Computed values

[HSE06] LaYO2Te (space group I4mm, #107): volume = 21 Å³ per atom
[PBEsol] KAlS2 (space group C2/c, #15): volume = 26 Å³ per atom
[optB88-vdW] Pt5AlGe (space group P4/mmm, #123): volume = 16 Å³ per atom
[r2SCAN] Zn2Ga3AlO8 (space group R-3m), -3% biaxial strain in the (0001) plane: volume = 10 Å³ per atom
[r2SCAN] RbLiHfF6 (space group P312, #149): volume = 17 Å³ per atom
[r2SCAN] Ru3CuAl4 (space group Pmmm, #47): volume = 13 Å³ per atom
[r2SCAN] AlBN2 (space group Pmn2_1, #31), at 12 gigapascals: volume = 8 Å³ per atom
[PET-OMat-S (machine-learned potential)] K2LiAlH6 (space group Fm-3m, #225), (001) in-plane biaxial strain of +0.8%: volume = 12 Å³ per atom
[r2SCAN] ordered RbAuSe0.5Te0.25S0.25 (space group Imm2, #44), at 4 gigapascals: volume = 28 Å³ per atom
[r2SCAN] PdPbF6 (space group R-3m): volume = 13 Å³ per atom
[HSE06+D3(BJ)] NICl (space group P-1, #2): volume = 31 Å³ per atom
[r2SCAN] LiKPdH2 (space group I4mm, #107): volume = 16 Å³ per atom
[vdW-DF3-opt2] Hf2ReS3Te3 (space group P3m1, #156): volume = 24 Å³ per atom
[r²SCAN+SOC] In7Pb2 (space group P-31m, #162): volume = 28 Å³ per atom
[rVV10] AlS (space group Fmm2): volume = 22 Å³ per atom
[r2SCAN] Nb5In (space group P4/mmm, #123), (001) in-plane biaxial strain of +3.6%: volume = 19 Å³ per atom